When CH$_3$OH(a) → CH$_3$O(a) + H(a) on Ru(0001) precovered with 1.3 hexafluoroacetylacetonato ligands/nm² (1.59 nm² cell, hfac: hexafluoroacetylacetonate) is calculated with optB88-vdW//rev-vdW-DF2 (remark: the same calculation in rev-vdW-DF2 missed its lab check on clean surfaces' barriers; the barrier may be too high, as the path starts above the reactants' lowest state; the clean surface's cell may differ in width), the energy of the transition state less that on the clean surface, both relative to the gas is -0.07 eV.

We ran RPBE//rev-vdW-DF2 on MoO$_2$I$_2$* + Si* → MoO$_2$I* + SiI* on Mo(110) (10.7 Si/nm² precoverage) (1.12 nm² of surface per periodic cell) (remark: a lower path, on which other bonds change too, may exist; only an estimate, as no saddle converged; a reactant or product has no intact minimum; further bonds break past the saddle) and found that its energy of the transition state less that on the clean surface, both relative to the gas is 2.55 eV.

We ran optB88-vdW//rev-vdW-DF2 on the reaction Ir(cod)(Cp)* → Ir(cod)* + (Cp)* on Ir(111) precovered with 7.4 O per nm² (1.61 nm² cell, cod: 1,5-cyclooctadiene) (remark: the same calculation in rev-vdW-DF2 missed its lab check on clean surfaces' barriers; DFT didn't follow the whole path; the clean surface's value is doubtful; it binds differently on the clean surface) and found that its energy of the transition state less that on the clean surface, both relative to the gas is 0.18 eV.

When the CH$_3$CH(CH$_3$)OH* → CH$_3$CH(CH$_2$)OH* + H* step on an Rh(111) slab with 2.5 Me-amd per nm² already adsorbed (1.57 nm² cell, Me-amd: N,N'-dimethylacetamidinate) is calculated with optB88-vdW//rev-vdW-DF2 (remark: the same calculation in rev-vdW-DF2 missed its lab check on clean surfaces' barriers; it binds differently on the clean surface; the clean surface's cell may differ in width), the energy of the transition state less that on the clean surface, both relative to the gas is 0.02 eV.

When the reaction SiH3CH3* → CH3* + SiH3* on Co/Si-terminated CoSi(100) precovered with 3.2 Me-amd per nm² (1.56 nm² cell, Me-amd: N,N'-dimethylacetamidinate) is calculated with optB88-vdW//rev-vdW-DF2 (remark: the same calculation in rev-vdW-DF2 missed its lab check on clean surfaces' barriers; the layer has a lower arrangement that the search missed; the clean surface was searched harder than the layer; the clean surface's cell may differ in width; the clean surface's value is doubtful), the energy of the transition state less that on the clean surface, both relative to the gas is 1.13 eV.